Calculated properties

| Formula | Symmetry | Case | Functional | Calculated band gap [eV] |
|---|---|---|---|---|
| PbMg40Zn7N32 | Cm, no. 8 | NM calculation | r2SCANh | 1.32 |
| NbWB2 | Amm2, no. 38 | - | r2SCAN | 0.00 |
| CsBSe3 | P21/c, no. 14 | - | HSE06 with spin-orbit coupling | 2.63 |
| KCdGeAs2 | P-1, no. 2 | - | r2SCAN | 1.02 |
| Pb3(PO4)2 | C2/c, no. 15 | - | HSE06 | 4.91 |
| CO2 | P42/mnm, no. 136 | - | DD-r2SCANH | 11.77 |
| Sr8Ca18HgO27 | R-3m, no. 166 | - | DD-RSH-CAM with spin-orbit coupling | 5.15 |
| PtSeS | P3m1, no. 156 | - | HSE06 | 0.68 |